Simulation summary

formula	space group	system	method	electron work function [eV]
HfNbTi2C4	Cm	(010) face, 7.8 Å thick film	rev-vdW-DF2	4.1